ωB97M-V//r²SCAN+rVV10 run on C2H6 adsorbed on chlorinated m-HfO2(-111) (2.3 nm⁻² terminal Cl, 6.9 nm⁻² bridging Cl), molecular adsorbate, areal density 0.76 nm⁻² (remark: not checked against measurements) finished: adsorption energy (negative if bound) = -0.27 eV
rev-vdW-DF2 run on HCOOH on the (110) surface of molybdenum precovered with 1.7 C6H6 species per nm², slab area 1.75 × 10⁻¹⁴ cm² per cell (remark: this method missed its lab check on clean surfaces) finished: adsorption energy (negative if bound) = -1.68 eV
r²SCAN+rVV10 run on EtOH adsorbed on bare Si(111), with adatoms and rest atoms (2×2), coverage 0.65 per nm², intact (remark: this method missed its lab check) finished: adsorption energy (negative if bound) = -0.67 eV
r²SCAN+rVV10//rev-vdW-DF2 run on CH3CH2OH on the (111) surface of iridium precovered with 2.9 PF3 species per nm², slab area 1.03 × 10⁻¹⁴ cm² per cell (remark: the same calculation in rev-vdW-DF2 missed its lab check on clean surfaces) finished: adsorption energy (negative if bound) = -1.02 eV, change in adsorption energy from the clean surface (positive if weaker) = -0.02 eV
r²SCAN+rVV10//rev-vdW-DF2 run on Co(CO)3(NO) adsorbate on the CoSi(100) slab with mixed Co–Si termination and a pre-existing I adlayer of 4.3 atoms/nm², slab area 1.17 × 10⁻¹⁴ cm² per cell (remark: the same calculation in rev-vdW-DF2 missed its lab check on clean surfaces; the surface itself rearranges; an adsorbed state may be short-lived; the slab's lower magnetic state isn't used) finished: adsorption energy (negative if bound) = -2.29 eV
r²SCAN+rVV10//rev-vdW-DF2 run on SiH2I2 on IrSi(011) (axes b < a < c), Si termination, precovered with 5.1 F per nm², slab area 1.57 × 10⁻¹⁴ cm² per cell (remark: the same calculation in rev-vdW-DF2 missed its lab check on clean surfaces; it may split as it lands) finished: adsorption energy (negative if bound) = -0.99 eV
optB88-vdW//rev-vdW-DF2 run on TiCpCl3 adsorbed on Si-terminated C54-TiSi2(111) precovered with 3.7 N(CH3)2 per nm², 1.36 nm² cell (remark: the same calculation in rev-vdW-DF2 missed its lab check on clean surfaces) finished: adsorption energy (negative if bound) = -0.85 eV, change in adsorption energy from the clean surface (positive if weaker) = -0.14 eV
RPBE-D3//r²SCAN+rVV10 run on Cl2 adsorbed on amorphous Al2O3 with 7.2 F per nm², coverage 0.90 per nm², intact (remark: not checked against measurements; one small patch, and a learned potential made the glass; the surface is metastable, as it has a lower form) finished: adsorption energy (negative if bound) = -0.36 eV
rev-vdW-DF2 run on Ru(CH3)Cp(CO)2 adsorbed on Ru(0001) precovered with 1.9 (Cp) per nm², slab area 1.59 × 10⁻¹⁴ cm² per cell (remark: this method missed its lab check on clean surfaces) finished: adsorption energy (negative if bound) = -2.86 eV
RPBE-D3//r²SCAN+rVV10 run on HNMe2 adsorbed on bare tetragonal SrTiO3(001), TiO2-ended, coverage 0.83 per nm², intact (remark: the real surface's reconstruction is left out) finished: adsorption energy (negative if bound) = -1.39 eV
RPBE//rev-vdW-DF2 run on EtCpH adsorbed on Al-terminated NiAl(100), EtCpH: 1-ethylcyclopentadiene (remark: the same calculation in rev-vdW-DF2 missed its lab check) finished: adsorption energy (negative if bound) = -1.30 eV, formation energy (against CH4(g) and H2(g)) = 6.64 eV
RPBE-D3//r²SCAN+rVV10 run on HNMe2 adsorbed on fluorinated MgO(111), with 13.1 bridging F per nm², molecular adsorbate, areal density 1.09 nm⁻² (remark: not checked against measurements) finished: adsorption energy (negative if bound) = -0.32 eV
RPBE//rev-vdW-DF2 run on NH3 adsorbed on Ru/Si-terminated CsCl-type RuSi(110) precovered with 6.2 N per nm², slab area 0.97 × 10⁻¹⁴ cm² per cell (remark: the same calculation in rev-vdW-DF2 missed its lab check on clean surfaces; the surface itself rearranges) finished: adsorption energy (negative if bound) = -0.79 eV, change in adsorption energy from the clean surface (positive if weaker) = -0.28 eV
r²SCAN+rVV10 run on MoO2Cl2 adsorbed on the clean Ag(111) surface, molecular adsorbate, areal density 0.87 nm⁻² (remark: this method missed its lab check) finished: adsorption energy (negative if bound) = -0.96 eV
optB88-vdW//rev-vdW-DF2 run on Cu(acac)2 adsorbed on Al-terminated θ-CuAl2(001) precovered with 1.6 CH3CH(CH2)CH3 per nm², 1.83 nm² cell, acac: acetylacetonate (remark: the same calculation in rev-vdW-DF2 missed its lab check on clean surfaces; the surface itself rearranges; a bond is so stretched that an adsorbate may be little more than its pieces; the layer rearranges into a lower form than its reference; an adsorbed state may be short-lived; it may split as it lands) finished: adsorption energy (negative if bound) = -5.40 eV
rev-vdW-DF2 run on Al(C2H5)2(CH3O)* on Al-terminated D0₂₃ (tI16) ZrAl3(110) (remark: this method missed its lab check; some starts fell apart, so it may be short-lived) finished: adsorption energy (negative if bound) = -2.08 eV, formation energy (against Al(s), CH4(g), H2O(g) and H2(g)) = 1.18 eV
HSE06-D3//r²SCAN+rVV10 run on MgCp2 adsorbed on amorphous SiO2 with 4.1 OH per nm², molecular adsorbate, areal density 0.69 nm⁻² (remark: the same calculation in r2SCAN+rVV10 missed its lab check; partly dissociated, with a bond stretched by over 18%; one small patch, and a learned potential made the glass; the surface is metastable, as it has a lower form) finished: adsorption energy (negative if bound) = -1.19 eV
ωB97M-V//r²SCAN+rVV10 run on clean monoclinic WO3(001) substrate after PH3 adsorption, molecular adsorbate, areal density 0.92 nm⁻² (remark: not checked against measurements) finished: adsorption energy (negative if bound) = -0.83 eV
optB88-vdW//rev-vdW-DF2 run on Al(N(CH3)2)3 adsorbed on Al-terminated RuAl(100) precovered with 14.9 Al per nm², slab area 1.61 × 10⁻¹⁴ cm² per cell (remark: the same calculation in rev-vdW-DF2 missed its lab check on clean surfaces; the surface itself rearranges; the layer is metastable) finished: adsorption energy (negative if bound) = -2.52 eV, change in adsorption energy from the clean surface (positive if weaker) = 0.54 eV
rev-vdW-DF2//r²SCAN+rVV10 run on PH3 adsorbed on AlN(0001) with OH on 3/4 of the top Al atoms and H2O on the remaining 1/4, molecular adsorbate, areal density 1.00 nm⁻² (remark: not checked against measurements; the slab has an unscreened polarization field; the surface is metastable, as it has a lower form) finished: adsorption energy (negative if bound) = -0.23 eV
r²SCAN+rVV10//rev-vdW-DF2 run on CH3OH* on tetragonal MoSi2(110) (Mo/Si termination) (remark: the same calculation in rev-vdW-DF2 missed its lab check) finished: adsorption energy (negative if bound) = -0.96 eV, formation energy (against CH4(g), H2O(g) and H2(g)) = 0.32 eV
r²SCAN+rVV10//rev-vdW-DF2 run on F adatom on Al/Rh-terminated RhAl(110) with 15.8 Al per nm² preadsorbed, slab area 1.01 × 10⁻¹⁴ cm² per cell (remark: the same calculation in rev-vdW-DF2 missed its lab check on clean surfaces; the surface itself rearranges) finished: adsorption energy (negative if bound) = -5.40 eV, change in adsorption energy from the clean surface (positive if weaker) = -0.85 eV
r²SCAN+rVV10//rev-vdW-DF2 run on Si2H6 adsorbed on the PF3-precovered Si-terminated NiSi2(111) surface (1.7 PF3/nm²), slab area 1.15 × 10⁻¹⁴ cm² per cell (remark: the same calculation in rev-vdW-DF2 missed its lab check on clean surfaces) finished: adsorption energy (negative if bound) = -0.39 eV, change in adsorption energy from the clean surface (positive if weaker) = -0.04 eV
r²SCAN+rVV10//rev-vdW-DF2 run on Co(CO)4 adsorbed on Al/Co-terminated CoAl(110) precovered with 2.2 CH3CH(CH2)CH3 per nm², 0.91 nm² cell (remark: the same calculation in rev-vdW-DF2 missed its lab check on clean surfaces; it may split as it lands; the slab's lower magnetic state isn't used) finished: adsorption energy (negative if bound) = -4.38 eV
r²SCAN+rVV10//rev-vdW-DF2 run on atomic I adsorbed on Si-terminated MnP-type RhSi(011) (axes b < a < c) precovered with 4.4 PF3 per nm², 1.58 nm² cell (remark: the same calculation in rev-vdW-DF2 missed its lab check on clean surfaces) finished: adsorption energy (negative if bound) = -2.33 eV, change in adsorption energy from the clean surface (positive if weaker) = 0.26 eV
rev-vdW-DF2 run on atomic Cl adsorbed on δ-Ni2Si(100) (indexed with b < a < c, Ni termination) pre-dosed to 3.8 N(CH3)2 per nm², slab area 1.05 × 10⁻¹⁴ cm² per cell (remark: this method missed its lab check on clean surfaces; the layer rearranges into a higher form than its reference, and a lower one may exist) finished: adsorption energy (negative if bound) = -3.18 eV, change in adsorption energy from the clean surface (positive if weaker) = 0.38 eV
rev-vdW-DF2 run on Al(CH3)F2/Rh(100) (remark: this method missed its lab check; some starts fell apart, so it may be short-lived) finished: adsorption energy (negative if bound) = -1.23 eV, formation energy (against Al(s), CH4(g), HF(g) and H2(g)) = -3.29 eV
rev-vdW-DF2//r²SCAN+rVV10 run on N2H4 adsorbed on bare rutile-phase SnO2(110), molecular adsorbate, areal density 0.78 nm⁻² (remark: depends on the slab's thickness) finished: adsorption energy (negative if bound) = -2.25 eV
ωB97M-V//r²SCAN+rVV10 run on atomic N adsorbed on β-Si3N4(0001) with 6.0 Si-H and 6.0 NH per nm², coverage of 0.67 × 10¹⁴ cm⁻² (remark: not checked against measurements; at best metastable, as a reacted form is lower in r2SCAN+rVV10; a bond of the surface opens) finished: adsorption energy (negative if bound) = -1.70 eV, adsorption energy (against half a free N2 molecule) = 3.31 eV
r²SCAN+rVV10 run on InMe3 adsorbed on diamond(111), with one H on each top C atom, molecular adsorbate, areal density 1.14 nm⁻² (remark: not checked against measurements) finished: adsorption energy (negative if bound) = -0.53 eV
ωB97M-V//r²SCAN+rVV10 run on Ti(NMe2)4 adsorbed on Si0.5Ge0.5(100), with OH on each dimer's Si and H on its Ge, on alternate sides of the row, coverage 0.82 per nm², intact (remark: not checked against measurements; one random arrangement of the alloy) finished: adsorption energy (negative if bound) = -1.03 eV
HSE06-D3//r²SCAN+rVV10 run on acetylacetone (enol) adsorbed on Ge(100)-(2×1), with one SH and one H on each dimer, and every SH on the same side of the row, molecular adsorbate, areal density 0.78 nm⁻² (remark: not checked against measurements) finished: adsorption energy (negative if bound) = -0.60 eV